Calculated properties

Compound & Symmetry & Functional & Remark & Result \\
\hline
SnBaN$_2$ & I$\bar{4}$2d & HSE06 & - & theoretical electronic band gap 2.51 eV \\
Ta$_3$Ca$_2$Na$_2$O$_{10}$ & I4/mmm & r²SCAN & - & ρ$_{calc}$ 6.21 g/cc; E$_{hull}$ (compound itself excluded from the hull) 71 meV per atom; E$_{coh}$ 6.42 eV/atom; DOS(E$_F$) 0.09 per eV per atom \\
solid solution of 10% Ge in Si grown at 900 °C and containing 10^20.22 Ga dopant atoms per cm³ & - & VASP (PBEsol with hybrid band edges) & in holes, at the solubility limit & log₁₀(doping limit/cm⁻³) 19.64 \\
Ni$_3$Sr & R$\bar{3}$m & r²SCAN & - & E$_f$ 0.05 eV/atom \\